Simulation summary

aqueous-phase scission of the silicon–oxygen bond in Si(OH)<sub>2</sub>F-OSiH<sub>3</sub> (a molecular model for SiO<sub>2</sub>) by H<sub>3</sub>PO<sub>4</sub>, plus 3 explicit H2O, etchant conc. 1 M, proceeding associatively / ωB97M-V/SMD//B3LYP-D4 (remark: this method missed its lab check) / E<sub>elec</sub> rel. to isolated reactants (INT, adduct): -44.3 kJ mol⁻¹